hydroxylated m-HfO<sub>2</sub>(001) at a bridging OH coverage of 7.6 nm⁻², O atom (in C4H13HfN2O; bonded to H and Hf, and to Hf of the surface) of the adsorbed product of the step O-Hf(NMe2)3* + H2O → O-Hf(NMe2)2(OH)* + HNMe2 (earlier: Hf(NMe2)4 binds at O-H and loses NMe2 as HNMe2), coverage 0.95 per nm² by r2SCAN ΔSCF on r2SCAN+rVV10 geometries (remark: its lab check passed, but had no case like this; the product may have lower forms) -> binding energy E<sub>b</sub> of the oxygen 1s level with respect to the vacuum level of the surface without adsorbates (calibrated to one measured line) 536.93 eV, O 1s binding energy shift relative to the substrate peak 1.63 eV, initial-state component of the O 1s binding energy shift with respect to the substrate line 0.53 eV, relaxation contribution to the O 1s chemical shift with respect to the substrate peak 1.10 eV
β-Si<sub>3</sub>N<sub>4</sub>(0001) (NH<sub>2</sub>: 6.0/nm², NH: 6.0/nm²), reaction N-GaMe2* + N2H4 → N-GaMe(NHNH2)* + CH4 (co-reactant's ligand exchange; following N-H* + GaMe3 → N-GaMe2* + CH4; the grafted Ga is bonded to one N and one NH2 of the surface), 1.50 nm² cell by r2SCAN+rVV10 (remark: this method missed its lab check on barriers) -> activation energy from the adsorbed state 1.49 eV, E(TS) − E(separated reactants) 0.90 eV, E<sub>b</sub>,rev from an intermediate state 1.95 eV
first transition state in the aqueous cleavage of the Si-Si bond of SiF-Si at a corner of a ten-atom cage cut from silicon and capped with H, as on a (111) face (a cluster model of silicon) by water (helped by H3PO4), 3 further explicit waters, etchant at 1 mol/L, associative path; at this point: Si-O forms by ωB97M-V/SMD//B3LYP-D4 -> bond order (Wiberg) of the Si–Si linkage to the departing fragment 0.89, IAO charge on the central Si atom 0.69 e, intrinsic atomic orbital (IAO) charge of the departing silicon 0.14 e, Wiberg bond index of the forming Si–O bond 0.42
polar o-Hf<sub>0.75</sub>Zr<sub>0.25</sub>O<sub>2</sub> with 3.12% of the cations replaced by Ba and 1.56% of the O sites left vacant as compensation, stress-free, one quasi-random Hf23Zr8BaO63 cell, uniform polarization reversal with oxygen crossing the cation planes, through Pbcm by DFT (LDA) (remark: not checked against measurements) -> ferroelectric switching barrier 147.2 meV per formula unit, energy difference between the reversed and initial states at fixed dopant positions -1.3 meV per formula unit, spontaneous polarization P<sub>s</sub> (half the switched charge along c) 64.0 μC cm⁻²
the gas-phase dissociative electron attachment e⁻ + Ti(vinyl)(NMe2)3 → Ti(vinyl)(NMe2)2 + NMe2⁻ by B2GP-PLYP-D3(BJ)//ωB97X-D3(BJ) (remark: not checked against measurements) -> E<sub>th</sub> (thermochemical, 0 K) 3.24 eV
A-type La<sub>2</sub>O<sub>3</sub>, antimony at the lanthanum position, charge -1, spin 1/2, about Cs symmetry, nucleus: O with 1 Sb at 2.16 Å and 3 La at 2.34 to 2.48 Å, 2.16 Å from the atom with the most spin, mean of 2 alike by PBEsol on HSE06 geometries (remark: this charge is never the stable one) -> ¹⁷O A<sub>iso</sub> -19.9 MHz, anisotropic part b of the ¹⁷O hyperfine interaction (A∥ = a<sub>iso</sub> + 2b) -11.4 MHz, ¹⁷O C<sub>Q</sub> -2.39 MHz, atomic spin population (Voronoi partitioning) 0.089 electrons
SiH<sub>3</sub>N(CH<sub>3</sub>)<sub>2</sub>* dissociation to SiH<sub>2</sub>N(CH<sub>3</sub>)<sub>2</sub>* + H* on the (10-12) face of Si-terminated NbSi<sub>2</sub> carrying 3.9 CH<sub>3</sub>O per nm², 1.53 nm² cell by harmonic transition-state theory on r2SCAN+rVV10//rev-vdW-DF2 (remark: the same calculation in rev-vdW-DF2 missed its lab check on clean surfaces' barriers; an adsorbed state may be short-lived; the layer rearranges into a higher form than its reference, and a lower one may exist; may be too fast, as any rise to the separated fragments isn't counted) -> log10 of the forward rate coefficient in s⁻¹ at 200 °C 13.0, log10 of the forward rate coefficient in s⁻¹ at 300 °C 13.1, log10 of the forward rate coefficient in s⁻¹ at 400 °C 13.1
a-Si<sub>2</sub>N<sub>2</sub>O with NH<sub>2</sub>, OH and NH at 1.7, 3.4 and 3.4 per nm² respectively, after adsorption of 5.1 HCl per nm², 1.18 nm² cell by RPBE//r2SCAN+rVV10 (remark: a rebuilt layer, which a real surface needn't reach; one patch of a glass that a learned potential made; the starting surface has a lower form) -> vacuum-level shift ΔE<sub>vac</sub> from the unmodified surface, with the slab-interior potential as reference 1.08 eV
c-BN, magnesium at the boron position neighboring carbon at the boron position, charge +1, spin 1/2, about Cs symmetry, nucleus: B with 4 N at 1.53 to 1.57 Å, 1.53 Å from the atom with the most spin, mean of 2 alike by r2SCAN on HSE06 geometries (remark: in a test radical the isotropic part was over 25% off the all-electron value) -> isotropic hyperfine parameter a for ¹¹B -15.1 MHz, axial part b of the boron-11 hyperfine tensor (where A∥ = a + 2b) 1.11 MHz
amorphous ZrO2 on amorphous Al2O3, O atom (bonded to 1 H at 0.97 Å and 3 Zr at 2.18 to 2.31 Å; bonded to the added H; 4.0 Å into the amorphous ZrO2 from the interface) at interstitial H (charge +1; 4.1 Å into the amorphous ZrO2 from the interface) in a stack by hybrid DFT (HSE06) (remark: one small model of the interface) -> net charge on O from ground-state IAO population analysis -0.77 e
sapphire (Al<sub>2</sub>O<sub>3</sub>), tantalum interstitial, in its lowest form at each charge by hybrid DFT (HSE06) (remark: not checked against measurements) -> E(3+/+) - E<sub>VBM</sub> 5.27 eV, pressure coefficient of ε(+3/+1) − E<sub>V</sub> -10 meV/GPa, shift per unit pressure of the (+3/+1) trap depth measured from the conduction band edge, E<sub>C</sub> − E<sub>T</sub> 61 meV/GPa
AlN with 6.25% cation-site Si doping compensated by 2.08% cation-site vacancies in the layered-hexagonal (h-BN-type) phase, layers held planar, clamped to the wurtzite phase's (0001) plane at +3% biaxial strain, one quasi-random Al44Si3N48 cell by HSE06 on r2SCAN+rVV10 geometries (remark: not checked against measurements) -> total energy relative to the wurtzite-structure film 205.9 meV per formula unit
bare anatase TiO2(101), intact adsorbed GaEt3, coverage 0.86 per nm² by r2SCAN on r2SCAN+rVV10 geometries -> adsorption-induced vacuum level shift ΔE<sub>vac</sub> (relative to the surface without adsorbate) -0.14 eV
amorphous indium gallium zinc oxide with an atomic ratio of In:Ga:Zn = 3:1:1, 22 O atoms (those within 4 Å of the defect) at an O vacancy with one H 3.6 Å away (charge -1; as H on metal; the missing O was bonded to 2 In and 1 Zn; the metals nearest to the vacant site are In at 1.6 Å, In at 2.1 Å, In at 2.2 Å, Zn at 2.6 Å and Zn at 3.1 Å) by DFT (r2SCAN) (remark: not checked against measurements; a learned potential made the glass; it may ionize in a larger cell; metals trap two of the electrons, and in HSE06 such forms are almost never as stable as charge +1; without the cell's charged background, about 0.2 eV higher per unit of positive charge) -> average initial-state O 1s core-level binding energy shift relative to the same atoms in the defect-free structure 0.07 eV
bare (111)-oriented rhodium surface, C atom (in CO; bonded to O, and to 3 Rh of the surface) of the adsorbed product of the step Ni(CO)4 → Ni(CO)3* + CO*, coverage 1.01 per nm² by PBEsol ΔSCF on r2SCAN+rVV10 geometries (remark: its lab check passed, but had no case like this; the product may have lower forms) -> binding energy of the C 1s photoemission line (zero at the Fermi level, calibrated using one measured line) 285.41 eV
reaction [Zn(C<sub>6</sub>H<sub>5</sub>N<sub>3</sub>)(H<sub>2</sub>O)<sub>5</sub>]²⁺ + C<sub>6</sub>H<sub>5</sub>N<sub>3</sub> ⇌ [Zn(C<sub>6</sub>H<sub>5</sub>N<sub>3</sub>)<sub>2</sub>(H<sub>2</sub>O)<sub>4</sub>]²⁺ + H<sub>2</sub>O in aqueous solution, ligand, in any protonation state: benzotriazole by ωB97M-V/SMD//B3LYP-D4 with 12 explicit outer waters (remark: this method missed its lab check; the method's mean absolute error on like measurements is 2.5 log units; a structure keeps a stray imaginary mode) -> common logarithm of the equilibrium binding constant at 25 °C 3.9, standard molar Gibbs energy of reaction at 25 °C -22.2 kJ mol⁻¹
Zr(C2H4)Cp2Cl adsorbed on Al-terminated D023-ZrAl3(110) by r2SCAN+rVV10//rev-vdW-DF2 (remark: the same calculation in rev-vdW-DF2 missed its lab check) -> formation energy ΔE<sub>f</sub> with respect to solid zirconium and gaseous CH<sub>4</sub>, HCl and H<sub>2</sub> 9.92 eV
sublimation 1/2 Ti2(C5Me5)2F6(s) → TiC10F3H15(g), molecular crystal, space group P21/c, 6 formula units per primitive cell by r2SCAN-D4//rev-vdW-DF2 (remark: the same calculation in rev-vdW-DF2 missed its lab check on differences between like compounds) -> ΔE<sub>sub</sub> (static, no vibrations) 101.5 kJ mol⁻¹, subl. enthalpy (298 K, ΔE<sub>static</sub> − 2RT approximation) 96.6 kJ mol⁻¹
Ge (Fd-3m) with Ti on 0.781% of the Ge sites (3.4×10²⁰ cm⁻³), periodic array of neutral dopants, at the undoped r2SCAN lattice, no spin-orbit coupling, conduction band edge taken at L by TASK on r2SCAN geometries (remark: not checked against measurements) -> number of free charge carriers in the host bands per impurity atom 0.00
amorphous indium gallium zinc oxide with an atomic ratio of In:Ga:Zn = 2:1:3, O atom (bonded to 1 In, 1 Ga and 1 Zn; 3.18 Å from the defect) at interstitial H (charge +1; as a hydroxyl; nearest metals Zn at 2.4 Å, In at 2.7 Å, In at 2.7 Å, Zn at 2.9 Å and Zn at 3.0 Å) by HSE06 on r2SCAN geometries (remark: such values missed their lab check; a learned potential made the glass) -> ¹⁷O QCC (C_Q) 4.65 MHz
the reaction WF6(g) + B2H6(g) → W(s) + 2 BF3(g) + 3 H2(g) by r2SCAN+rVV10//rev-vdW-DF2 (remark: this method missed its lab check, putting depositions too far uphill) -> E<sub>elec</sub>(products) − E<sub>elec</sub>(reactants) -3.50 eV, Gibbs reaction energy at 200 °C, all gases at 1 bar each -5.58 eV, Gibbs reaction energy at 300 °C, all gases at 1 bar each -5.95 eV, Gibbs reaction energy at 400 °C, all gases at 1 bar each -6.32 eV
B1-phase AlN with B occupying 8.33% and La occupying 8.33% of cation sites, stress-free, one quasi-random Al40B4La4N48 cell by r2SCAN+rVV10 (remark: not checked against measurements) -> cell parameter a 4.216 Å
Al2O3 on 4H-SiC(0001), O atom (bonded to 4 Al at 1.87 to 2.20 Å; 4.7 Å from the defect's centre; 4.0 Å into the amorphous Al2O3 from the interface at the C face (000-1) of 4H-SiC) at an O vacancy (charge +2; 1.8 Å into the amorphous Al2O3 from the interface at the C face (000-1) of 4H-SiC) in a stack by r2SCAN ΔSCF on HSE06 geometries (remark: atoms' shifts narrowly missed their lab check; one small model of the interface; includes a wider rearrangement of the stack; atoms move off their sites) -> O 1s binding energy shift with respect to the same atom without the defect 1.80 eV
aqueous [Hf(C2H3O2)(OH)2(H2O)4]⁺, distorted dodecahedral, singlet, ligand bound by 2 carboxyl O; ligand, in any protonation state: acetate by B3LYP-D4/C-PCM with no outer waters -> largest harmonic wavenumber 3831 1/cm
3C-SiC (#216), carbon vacancy neighboring phosphorus at the silicon position, 3C polytype, charge +2, spin 1/2, about C3v symmetry, nucleus: C with 1 P at 1.82 Å and 3 Si at 1.91 Å, 1.82 Å from the atom with the most spin, mean of 3 alike by hybrid DFT (HSE06) -> ¹³C isotropic hyperfine parameter a<sub>iso</sub> 15.9 MHz, dipolar ¹³C hyperfine coupling constant T (A∥ = a<sub>iso</sub> + 2T) 5.56 MHz, atomic spin population (Voronoi partitioning) 0.051 electrons, local s-channel spin population (PAW-sphere projection) 0.003 electrons, l = 1 component of the spin population in the atom's PAW sphere 0.026 electrons
reaction PtF6* + H* → PtF5* + HF* on Si-terminated PtSi(011) (axes b < a < c) precovered with 2.5 H per nm², 1.58 nm² cell by harmonic transition-state theory on rev-vdW-DF2 (remark: this method missed its lab check on clean surfaces' barriers; it may split as it lands; a lower path, on which other bonds change too, may exist; the path may rise further; only an estimate, as no saddle converged; may be too fast, as any rise to the separated fragments isn't counted; further bonds break past the saddle) -> log10 of the forward rate constant in site⁻¹ s⁻¹ at 200 °C and unit coverages 2.6, log10 of the forward rate constant in site⁻¹ s⁻¹ at 300 °C and unit coverages 4.5, log10 of the forward rate constant in site⁻¹ s⁻¹ at 400 °C and unit coverages 5.8
transition state for gas-phase ligand exchange between GeH<sub>2</sub>(CH<sub>3</sub>)<sub>2</sub> and Al(CH<sub>3</sub>)<sub>3</sub> to give GeH(CH<sub>3</sub>)<sub>3</sub> and AlH(CH<sub>3</sub>)<sub>2</sub>, singlet path by ωB97X-D3(BJ) -> distance between the Al and H atoms of the bond being made 1.66 Å, Mayer's bond order for the nascent aluminum-hydrogen bond 0.50
layered hexagonal (held flat) Al0.75Sc0.25N with Ca on 2.08% of the cation sites and Si on 2.08% of the cation sites, stress-free, one quasi-random Al34Sc12SiCaN48 cell by DFT (LDA) (remark: not checked against measurements) -> energy above the wurtzite phase 76.9 meV per formula unit
amorphous indium gallium zinc oxide with an atomic ratio of In:Ga:Zn = 3:2:1, O atom (neighbours Ga at 1.81 Å (which has 4 O), Zn at 2.06 Å (5 O), In at 2.23 Å (6 O), In at 2.31 Å (6 O); 2.72 Å from the defect) at an O vacancy (charge +2; the missing O was bonded to 1 In, 2 Ga and 1 Zn; nearest metals Zn at 2.4 Å, Ga at 2.5 Å, In at 2.8 Å, Ga at 2.9 Å and Ga at 3.5 Å), 1 eV broadening, energy scale calibrated to ZnO's measured peak by r2SCAN with a full core hole (remark: not checked against measurements; a learned potential made the glass) -> O K-edge XANES peak height (absolute cross section, peak 1 of 3) 1.15 Mb, O K-edge absorption cross section at the 2nd of 3 peaks 0.85 Mb, O K-edge XANES peak cross-section (peak 3 of 3) 0.58 Mb
Ru (#194), Cu randomly substituted for Ru, 12.0 per 100 lattice sites by r2SCAN on PBEsol geometries -> approx. Ru share of PDOS(E<sub>F</sub>) 94 %, approx. Cu share of PDOS(E<sub>F</sub>) 6 %
an In dangling bond (backed by two P and one O) with Si in place of the In near the interface of Al2O3 on In-terminated InP(001), 0.4 Å into the InP from interface 1, the upper cation-terminated (001) face of InP against Al2O3 by HISS (remark: one site in one model; one charge is only metastable; the defect moves or rebonds away from this site; a nearby site is lower; a lower state of another sort isn't counted; the same calculation in HSE06 missed its lab check) -> 0/-2 trap level above the InP valence band edge 2.62 eV, -1/-2 trap level above the InP valence band edge 2.16 eV
amorphous In-Ga oxide (In:Ga = 2:1), Ga atom (bonded to 4 O; 2.69 Å from the defect) at interstitial H (charge +1; as a hydroxyl; nearest metals Ga at 2.4 Å, In at 2.6 Å, Ga at 2.7 Å, In at 2.7 Å and Ga at 2.8 Å) by DFT (r2SCAN) (remark: not checked against measurements; a learned potential made the glass; without the cell's charged background, about 0.2 eV higher per unit of positive charge; with the core hole its sign may differ) -> initial-state gallium 1s core-electron binding energy minus its mean value in the film without defects -0.03 eV, defect-induced initial-state shift in the Ga 1s binding energy of the same atom 0.21 eV